Simulation summary

With r2SCAN+rVV10, we obtain for Cs2KNp2S7 (space group I4/mmm) a closest Np–S contact distance of 2.45 Å, a closest Cs–S contact distance of 3.56 Å and a closest K–S contact distance of 3.59 Å.

With r2SCAN+rVV10, we obtain for monoclinic SrYO (space group C2/m) a closest Y–O contact distance of 2.22 Å and a Sr–Sr nearest-neighbor distance of 3.97 Å.

Calculations on monoclinic ordered PdSn0.5Ge0.5 (space group P21/c) with r²SCAN yield a closest Pd–Ge contact distance of 2.51 Å and a closest Pd–Sn contact distance of 2.67 Å.

Calculations on monoclinic Na3Ca2PaSe6 (space group C2/m) with r2SCAN+rVV10 yield a closest Pa–Se contact distance of 2.78 Å, a closest Ca–Se contact distance of 2.93 Å and a closest Na–Se contact distance of 2.97 Å.